First-principles data

- ordered BaCa2PSb0.5As0.5 (space group #107): PBEsol ΔEf -1.03 eV per atom